{"formula": "Ga4Sb3P", "sg": "P-43m", "xc": "r²SCAN", "density of states within about 0.4 eV of the Fermi level [states/eV per atom]": 0.024}
{"formula": "Al12CuRu", "sg": "Amm2", "xc": "PBE", "density of states within about 0.4 eV of the Fermi level [states/eV per atom]": 0.416}